Calculated properties

| formula | method | shortest bond from adsorbate Cl to surface Ta [Å] | C-H bond length within the adsorbate [Å] | C-Cl bond length within the adsorbate [Å] |
|---|---|---|---|---|
| CH₃Cl on N-terminated ε-TaN(10-11) | rev-vdW-DF2 | 2.52 | 1.09 | 1.87 |